DFT results

formula, case, functional, remark, result
coincidence interface of Ru(0001) with β-Si3N4(0001), "matched at 25:3 surface cells, rotated by 30°, Si3N4 strained by 2.6% and 2.6%", DFT (r2SCAN), an idealized interface, lowest formation energy of an interfacial Ru vacancy (against bulk Ru) 1.03 eV; lowest formation energy of an interfacial Ru interstitial (against bulk Ru) 1.79 eV
the coincidence interface of Ru(0001) with Ti(0001), "matched at 16:13 surface cells, rotated by 13.9°, Ti strained by 2.2% and 2.2%", DFT (r2SCAN), an idealized interface, lowest formation energy of an interfacial Ru vacancy (against bulk Ru) 2.05 eV